Computed values

According to r2SCAN+rVV10, potassium zinc pyrophosphate (P4₂/mnm) has a net moment of 0.00 μB/atom.

According to r2SCAN, lanthanum orthoantimonate (C2/c) has a net moment of 0.00 μB/atom.

According to r2SCAN+rVV10, Tl₂PbHfS₄ (C2/c) has a net moment of 0.00 μB/atom.

According to r2SCAN+rVV10, Lu3YTe6 (C2/m) has a net moment of 0.00 μB/atom.

At the r2SCAN+rVV10 level, RbK₃Pd₂C₄ (P3m1) shows a net moment of 0.00 μB/atom.

According to r2SCAN, NiPt₃O₆ (Cmmm) has a net moment of 0.00 μB/atom.

At the r2SCAN+rVV10 level, PbU2O4Br4 (C2/m) shows a net moment of 0.00 μB/atom.

At the r2SCAN level, LiPtIn₂ (Cmcm) shows a net moment of 0.00 μB/atom.

At the r2SCAN level, MgCr₂Be₃ (P6₃/mmc) shows a net moment of 0.00 μB/atom.

At the r2SCAN level, ScNiGeH (P4/nmm) shows a net moment of 0.14 μB/atom.

At the r2SCAN+U level, Ba₄Cr₂WMoO₁₂ (R3̄m) shows a net moment of 0.00 μB/atom.

According to r2SCAN, LaAl (Cmcm) has a net moment of 0.07 μB/atom.

According to r2SCAN, CaMgRhH₆ (F4̄3m) has a net moment of 0.00 μB/atom.

At the r2SCAN+rVV10 level, BaNiTeO₆ (P312) shows a net moment of 0.00 μB/atom.

According to PBE, double perovskite Ba2YBiO6 (Fm-3m) has a net moment of 0.00 μB/atom.

At the r2SCAN+U level, MnVO₂F₄ (P1) (remark: the magnetic order is undecided) shows a net moment of 0.50 μB/atom.

According to r2SCAN+U+rVV10, Rb2V2HCl5 (Amm2) has a net moment of 0.60 μB/atom.

According to r2SCAN+U, lead manganese tungstate (Fm3̄m) has a net moment of 0.00 μB/atom.

According to r2SCAN, RbFe(CO₃)₂ (P4̄2₁m) has a net moment of 0.00 μB/atom.

At the PBE level, Y₃Pt₇Al₂ (R3̄m) shows a net moment of 0.00 μB/atom.

According to r2SCAN, Ca2Pt3O8 (R-3m) has a net moment of 0.00 μB/atom.

According to r2SCAN+rVV10, Rb2CuMnCl6 (I4/mmm) has a net moment of 0.40 μB/atom.

At the r2SCAN level, Zr₂NiSi₂ (C2/m) shows a net moment of 0.00 μB/atom.

According to r2SCAN, sodium iron trifluoride (R3̄) (remark: the magnetic order is undecided) has a net moment of 0.80 μB/atom.